First-principles data

crystal & functional & remark & adsorption energy from the free atom (negative if bound) [eV] \\
\hline
a single W adatom on Ta(110) with Bi in a quarter of its top layer & GGA-PBEsol & the same calculation in r2SCAN+rVV10 missed its lab check on metal adatoms; the adatom is metastable, as it's lower once it enters or rearranges the surface; probably depends on the cell's size; the added element's arrangement is assumed & -6.378 \\
individual Mg atom on an uncovered GaN(10$\bar{1}$0) substrate & HSE06+D3(BJ)//r²SCAN+rVV10 & the same calculation in r2SCAN+rVV10 missed its lab check on metal adatoms; the adatom is metastable, as it's lower once it enters or rearranges the surface & -1.762 \\
a single Ru adatom on Pt(111) with a quarter monolayer of S & r²SCAN+rVV10 & this method missed its lab check on metal adatoms; the program warned about an electronic state; the added element's arrangement is assumed & -4.246 \\
a single Ta adatom on Hf(0001) & GGA-PBEsol & the same calculation in r2SCAN+rVV10 missed its lab check on metal adatoms & -6.330 \\
a single V adatom on Rh(110) & r²SCAN+rVV10 & this method missed its lab check on metal adatoms; the adatom is metastable, as it's lower once it enters or rearranges the surface; functionals disagree on its spin; the slab's magnetism may be an artefact & -5.306 \\
individual Pt atom on an uncovered RuO$_2$(110) substrate & RPBE & the same calculation in r2SCAN+rVV10 missed its lab check on metal adatoms; the slab's magnetism may be an artefact & -2.617 \\
In monomer on Cu(100) & GGA-PBEsol & the same calculation in r2SCAN+rVV10 missed its lab check on metal adatoms & -3.128 \\
isolated Cu adatom on Al(111) under 3% biaxial compressive strain & r²SCAN+rVV10 & this method missed its lab check on metal adatoms & -2.888 \\
single W atom adsorbed on a pseudomorphic Pt bilayer on Ru(0001) & GGA-PBEsol & the same calculation in r2SCAN+rVV10 missed its lab check on metal adatoms; the adatom is metastable, as it's lower once it enters or rearranges the surface; the added element's arrangement is assumed & -6.460 \\
isolated Ta adatom on single-layer MoSe$_2$ & r²SCAN+rVV10 & this method missed its lab check on metal adatoms; the adatom is metastable, as it's lower once it enters or rearranges the surface & -2.504 \\
individual Si atom on an uncovered TaC(100) substrate & rev-vdW-DF2 & not checked against measurements & -4.566 \\
lone sulfur adatom on otherwise adsorbate-free β-Si$_3$N$_4$(0001) & GGA-PBEsol & not checked against measurements; the adatom is metastable, as it's lower once it enters or rearranges the surface; the surface is metastable, as it has a lower form & -4.149 \\